First-principles data

Co5PdNi4 (P3m1) by PBEsol => average DOS within approximately ±0.4 eV of the Fermi level 1.104 states/eV per atom, spin polarization around the Fermi energy -65.41 %, maximum spin magnetic moment on a single atom 1.751 μB
Zr4NbC3N2 (Imm2) by r2SCAN => average DOS within approximately ±0.4 eV of the Fermi level 0.278 states/eV per atom
ordered NaMnAs0.5Sb0.5 (P4mm), Cu_Mn, x_Cu = 25% by PBE (remark: not the ground state) => average DOS within approximately ±0.4 eV of the Fermi level 0.588 states/eV per atom, spin polarization around the Fermi energy -9.34 %, net magnetic moment of the simulation cell (spin only) 11.18 μB, maximum spin magnetic moment on a single atom 3.413 μB
Fe2CoNi (P4/mmm), Ga_Co, x_Ga = 12.5% by PBEsol => average DOS within approximately ±0.4 eV of the Fermi level 1.047 states/eV per atom, spin polarization around the Fermi energy -22.36 %, net magnetic moment of the simulation cell (spin only) 53.42 μB, maximum spin magnetic moment on a single atom 2.427 μB